HfNbSe4 (hafnium niobium selenide), freestanding sheet, uniaxially strained in-plane by +1%, normal to a shortest lattice vector | DFT-PBEsol | in-plane lateral strain -0.169 %
HfSe2Te2Zr, freestanding sheet, uniaxial strain ε_xx = -2%, x ∥ shortest lattice vector | DFT-PBE | in-plane lateral strain 0.453 %
SSb4Se5, freestanding sheet, uniaxially strained in-plane by -0.8%, normal to a shortest lattice vector | DFT-PBEsol | in-plane lateral strain 0.094 %
As4S3Se3, freestanding sheet, uniaxial strain ε_xx = +1%, x ∥ shortest lattice vector | DFT-PBEsol | in-plane lateral strain -0.232 %